With r²SCAN+rVV10, we obtain for a C atom (bonded to 3 H and C; 1.8 Å above the adsorbate-free surface's top heavy atom) of intact adsorbed GaEt3 on bare monoclinic HfO2(-111) (coverage 0.76 per nm²) a minimum bond distance r_min(C–H) of 1.09 Å, a largest bond length d(C–H) of 1.10 Å and a bond length d(C-C) of 1.53 Å. Calculations on a C atom (in a molecule with no bond to the surface; bonded to 3 H and N; one of 2 alike) of intact adsorbed HNMe2 on non-crystalline SiO₂ carrying 4.1 OH per nm² of surface (coverage 0.69 per nm²) with r²SCAN+rVV10 (remark: one small patch, and a learned potential made the glass; the surface is metastable, as it has a lower form; at best metastable, as a reacted form is lower) yield a minimum bond distance r_min(C–H) of 1.09 Å, a largest bond length d(C–H) of 1.10 Å, an internuclear distance of the carbon-nitrogen bond of 1.47 Å and a Δz above the uppermost heavy atom of the adsorbate-free surface of -0.4 Å. Calculations on a C atom (bonded to 3 H and N; C-N 1.46 Å; one of 8 alike) of intact adsorbed Ta(NMe2)5 on (2×2) phase of fcc-site O on Ir(111) at 1/4 ML coverage (coverage 0.98 per nm²) with r²SCAN+rVV10 (remark: at best metastable, as a reacted form is lower) yield a minimum bond distance r_min(C–H) of 1.09 Å, a largest bond length d(C–H) of 1.10 Å and a Δz above the uppermost heavy atom of the adsorbate-free surface of 3.0 Å. With r²SCAN+rVV10, we obtain for a C atom (in C9H9O3Ru; bonded to 3 H and C) of the adsorbed product of the step Ru(dmbd)(CO)3 → C9H9O3Ru* + H* (Ru(dmbd)(CO)3 dissociates at a C-H bond of one of the diene's methyls; dmbd = 2,3-dimethylbutadiene) on bare Pt(111) surface (coverage 0.94 per nm²) (remark: the program warned about the relaxation's electronic state; the product may have lower forms) a minimum bond distance r_min(C–H) of 1.09 Å, a largest bond length d(C–H) of 1.10 Å, a bond length d(C-C) of 1.49 Å and a Δz above the uppermost heavy atom of the adsorbate-free surface of 3.1 Å. Calculations on a C atom (bonded to 3 H and Al, and to Ti of the surface) of intact adsorbed AlMe2Cl on clean TiN(100) (coverage 0.86 per nm²) with r²SCAN+rVV10 yield a minimum bond distance r_min(C–H) of 1.09 Å, a largest bond length d(C–H) of 1.10 Å, an internuclear distance of the carbon-aluminum bond of 1.99 Å, a bond length between adsorbate C and surface Ti of 2.65 Å and a Δz above the uppermost heavy atom of the adsorbate-free surface of 2.5 Å. With r²SCAN+rVV10, we obtain for a C atom (in CH3O; bonded to 3 H and O, and to La of the surface) of reacted MeOH (split into CH3O (on La) and H (on La and O)) on bare hexagonal La2O3(0001) (coverage 0.83 per nm²) (remark: other products may be lower) a minimum bond distance r_min(C–H) of 1.10 Å, a largest bond length d(C–H) of 1.11 Å, an internuclear distance of the carbon-oxygen bond of 1.39 Å, a bond length between adsorbate C and surface La of 3.01 Å and a Δz above the uppermost heavy atom of the adsorbate-free surface of 2.1 Å. With r²SCAN+rVV10, we obtain for a C atom (bonded to 3 H and Si; one of 2 alike) of intact adsorbed SiMe2(NMe2)2 on bare Cu(111) (coverage 1.14 per nm²) a minimum bond distance r_min(C–H) of 1.09 Å, a largest bond length d(C–H) of 1.10 Å, an internuclear distance of the carbon-silicon bond of 1.86 Å and a Δz above the uppermost heavy atom of the adsorbate-free surface of 3.3 Å. With r²SCAN+rVV10, we obtain for a C atom (bonded to 3 H and O; one of 4 alike) of intact adsorbed Hf(OMe)4 on OH/H-terminated Si(100)-(2×1) (one of each per dimer, all OH on the same side of the dimer row) (coverage 0.85 per nm²) a minimum bond distance r_min(C–H) of 1.09 Å, a largest bond length d(C–H) of 1.10 Å, an internuclear distance of the carbon-oxygen bond of 1.42 Å and a Δz above the uppermost heavy atom of the adsorbate-free surface of 2.2 Å. With r²SCAN+rVV10, we obtain for a C atom (bonded to 2 H, C and Ga; C-C 1.52 Å, C-Ga 1.99 Å) of intact adsorbed GaEt3 on clean NiAl(110) (coverage 1.08 per nm²) (remark: at best metastable, as a reacted form is lower) a minimum bond distance r_min(C–H) of 1.09 Å, a largest bond length d(C–H) of 1.10 Å and a Δz above the uppermost heavy atom of the adsorbate-free surface of 3.5 Å. With r²SCAN+rVV10, we obtain for a C atom (in CH2; bonded to 2 H, and to 3 Ru of the surface) of the adsorbed product of the step Me* → CH2* + H* (earlier: Me is adsorbed alone) on bare Ru(0001) surface (coverage 0.99 per nm²) (remark: the product may have lower forms) a minimum bond distance r_min(C–H) of 1.10 Å, a largest bond length d(C–H) of 1.22 Å, a min. C-Ru bond length (to surface) of 2.06 Å, a maximum bond length r_max(C–Ru_surf) of 2.14 Å and a Δz above the uppermost heavy atom of the adsorbate-free surface of 1.4 Å. With r²SCAN+rVV10, we obtain for a C atom (in C2H6N; bonded to 3 H and N; one of 2 alike) of the adsorbed product of the step Ta(NMe2)5 → Ta(NMe2)4* + NMe2* on clean surface of InGaZnO₄ in the amorphous phase (coverage 0.86 per nm²) (remark: one small patch, and a learned potential made the glass; the product may have lower forms) a minimum bond distance r_min(C–H) of 1.09 Å, a largest bond length d(C–H) of 1.10 Å, an internuclear distance of the carbon-nitrogen bond of 1.47 Å and a Δz above the uppermost heavy atom of the adsorbate-free surface of 1.5 Å. With r²SCAN+rVV10, we obtain for a C atom (in C2H5; bonded to 3 H and C) of reacted AlEt3 (split into C4H10Al (on Ni) and C2H5 (on Si)) on NiSi(010) (clean surface, Pnma indexing, b = shortest axis) (coverage 0.89 per nm²) (remark: the thin slab distorts; the surface is metastable, as it has a lower form; other products may be lower) a minimum bond distance r_min(C–H) of 1.09 Å, a largest bond length d(C–H) of 1.10 Å, a bond length d(C-C) of 1.52 Å and a Δz above the uppermost heavy atom of the adsorbate-free surface of 2.5 Å. Calculations on a C atom (bonded to 2 H, O and C) of gaseous 2-dimethylaminoethanol (Hdmae) (isolated molecule) with r²SCAN+rVV10 yield a minimum bond distance r_min(C–H) of 1.09 Å, a largest bond length d(C–H) of 1.10 Å, an internuclear distance of the carbon-oxygen bond of 1.41 Å and a bond length d(C-C) of 1.52 Å. With r²SCAN+rVV10, we obtain for a C atom (bonded to 2 H and 2 C) of intact adsorbed EtCOOH on bare W(110) surface (coverage 0.88 per nm²) a minimum bond distance r_min(C–H) of 1.09 Å, a largest bond length d(C–H) of 1.10 Å, a minimum C–C bond length of 1.51 Å, a maximum C–C bond length of 1.52 Å and a Δz above the uppermost heavy atom of the adsorbate-free surface of 3.4 Å. Calculations on a C atom (bonded to 3 H and C) of intact adsorbed MeCHO on bare Co(0001) surface (coverage 1.19 per nm²) with r²SCAN+rVV10 yield a minimum bond distance r_min(C–H) of 1.09 Å, a largest bond length d(C–H) of 1.10 Å, a bond length d(C-C) of 1.49 Å and a Δz above the uppermost heavy atom of the adsorbate-free surface of 2.9 Å. Calculations on a C atom (in C4H11NSi; bonded to 2 H, N and C; one of 2 alike) of reacted SiH3(NEt2) (split into C4H11NSi (on Al and Ru) and 2 × H (on Ru)) on clean RuAl(110) (coverage 1.00 per nm²) with r²SCAN+rVV10 (remark: other products may be lower) yield a minimum bond distance r_min(C–H) of 1.09 Å, a largest bond length d(C–H) of 1.10 Å, an internuclear distance of the carbon-nitrogen bond of 1.49 Å, a bond length d(C-C) of 1.52 Å and a Δz above the uppermost heavy atom of the adsorbate-free surface of 3.0 Å. With r²SCAN+rVV10, we obtain for a C atom (in C2H6Al; bonded to 3 H and Al, and to Si of the surface) of reacted AlMe3 (split into C2H6Al (on Ge and Si) and CH3 (on Si)) on bare Si₀.₅Ge₀.₅(100) in the p(2×2) buckled-dimer reconstruction (coverage 0.82 per nm²) (remark: one random arrangement of the alloy; other products may be lower) a minimum bond distance r_min(C–H) of 1.09 Å, a largest bond length d(C–H) of 1.11 Å, an internuclear distance of the carbon-aluminum bond of 2.28 Å, a bond length between adsorbate C and surface Si of 2.01 Å and a Δz above the uppermost heavy atom of the adsorbate-free surface of 1.4 Å. With r²SCAN+rVV10, we obtain for a C atom (in C3H9Si; bonded to 3 H and Si; one of 3 alike) of the adsorbed product of the step SiMe3(NMe2) → SiMe3* + NMe2* on pristine wurtzite ZnO(101̄0) (coverage 0.75 per nm²) (remark: the product may have lower forms) a minimum bond distance r_min(C–H) of 1.09 Å, a largest bond length d(C–H) of 1.10 Å, an internuclear distance of the carbon-silicon bond of 1.88 Å and a Δz above the uppermost heavy atom of the adsorbate-free surface of 2.3 Å. Calculations on a C atom (bonded to 3 H and C) of intact adsorbed BuSH on bare, unpassivated (001) surface of the C54 polymorph of TiSi₂ (coverage 0.64 per nm²) with r²SCAN+rVV10 (remark: the thin slab distorts; the surface is metastable, as it has a lower form) yield a minimum bond distance r_min(C–H) of 1.09 Å, a largest bond length d(C–H) of 1.11 Å, a bond length d(C-C) of 1.53 Å and a Δz above the uppermost heavy atom of the adsorbate-free surface of 2.9 Å. Calculations on a C atom (in C3H7Cl2Si; bonded to 2 H, C and Si) of reacted Si(nPr)Cl3 (split into C3H7Cl2Si (on O) and Cl (on Mo)) on Mo(110), with half a layer of O in threefold hollows (2×1) (coverage 0.89 per nm²) with r²SCAN+rVV10 (remark: other products may be lower) yield a minimum bond distance r_min(C–H) of 1.09 Å, a largest bond length d(C–H) of 1.10 Å, a bond length d(C-C) of 1.53 Å, an internuclear distance of the carbon-silicon bond of 1.85 Å and a Δz above the uppermost heavy atom of the adsorbate-free surface of 2.7 Å. Calculations on a C atom (in C4H12NSi; bonded to 2 H, N and C; one of 2 alike) of the adsorbed product of the step N-H* + SiH2(NEt2)2 → N-SiH2(NEt2)* + HNEt2 on β-Si3N4(0001) with 6.0 NH2 and 6.0 NH per nm² (coverage 0.67 per nm²) with r²SCAN+rVV10 (remark: the product may have lower forms) yield a minimum bond distance r_min(C–H) of 1.09 Å, a largest bond length d(C–H) of 1.10 Å, an internuclear distance of the carbon-nitrogen bond of 1.46 Å, a bond length d(C-C) of 1.53 Å and a Δz above the uppermost heavy atom of the adsorbate-free surface of 2.4 Å. With r²SCAN+rVV10, we obtain for a C atom (bonded to 2 H and 2 C; one of 2 alike) of intact adsorbed BuOH on non-crystalline Al₂O₃ carrying 7.2 OH per nm² of surface (coverage 0.90 per nm²) (remark: one small patch, and a learned potential made the glass; the surface is metastable, as it has a lower form) a minimum bond distance r_min(C–H) of 1.09 Å, a largest bond length d(C–H) of 1.10 Å, a minimum C–C bond length of 1.52 Å, a maximum C–C bond length of 1.53 Å and a Δz above the uppermost heavy atom of the adsorbate-free surface of 0.9 Å. Calculations on a C atom (bonded to 3 H and N; one of 2 alike) of gaseous dimethylamine (HNMe2) (isolated molecule) with r²SCAN+rVV10 yield a minimum bond distance r_min(C–H) of 1.09 Å, a largest bond length d(C–H) of 1.10 Å and an internuclear distance of the carbon-nitrogen bond of 1.45 Å. Calculations on a C atom (in CH3; bonded to 3 H, and to 3 Rh of the surface) of the adsorbed product of the step InMe3 → InMe2* + Me* on bare Rh(111) surface (coverage 1.01 per nm²) with r²SCAN+rVV10 (remark: the product may have lower forms) yield a minimum bond distance r_min(C–H) of 1.11 Å, a largest bond length d(C–H) of 1.12 Å, a min. C-Rh bond length (to surface) of 2.23 Å, a maximum bond length r_max(C–Rh_surf) of 2.28 Å and a Δz above the uppermost heavy atom of the adsorbate-free surface of 1.7 Å. With r²SCAN+rVV10, we obtain for a C atom (bonded to 3 H and Al; one of 3 alike) of gaseous trimethylaluminium (AlMe3) (isolated molecule) a minimum bond distance r_min(C–H) of 1.09 Å, a largest bond length d(C–H) of 1.10 Å and an internuclear distance of the carbon-aluminum bond of 1.95 Å. Calculations on a C atom (bonded to 2 H, C and S) of intact adsorbed EtSH on bare (1̄11) surface of monoclinic ZrO₂ (coverage 0.75 per nm²) with r²SCAN+rVV10 yield a minimum bond distance r_min(C–H) of 1.09 Å, a largest bond length d(C–H) of 1.10 Å, a bond length d(C-C) of 1.52 Å, an internuclear distance of the carbon-sulfur bond of 1.82 Å and a Δz above the uppermost heavy atom of the adsorbate-free surface of 2.0 Å. With r²SCAN+rVV10, we obtain for a C atom (in C2H6N; bonded to 3 H and N; one of 2 alike) of the adsorbed product of the step SiMe3(NMe2) → SiMe3* + NMe2* on clean MgO(100) (coverage 0.71 per nm²) (remark: the product may have lower forms) a minimum bond distance r_min(C–H) of 1.09 Å, a largest bond length d(C–H) of 1.12 Å, an internuclear distance of the carbon-nitrogen bond of 1.44 Å and a Δz above the uppermost heavy atom of the adsorbate-free surface of 2.8 Å. Calculations on a C atom (bonded to 2 H, N and C; one of 4 alike) of gaseous bis(diethylamino)silane (SiH2(NEt2)2) (isolated molecule) with r²SCAN+rVV10 yield a minimum bond distance r_min(C–H) of 1.09 Å, a largest bond length d(C–H) of 1.10 Å, an internuclear distance of the carbon-nitrogen bond of 1.45 Å and a bond length d(C-C) of 1.53 Å.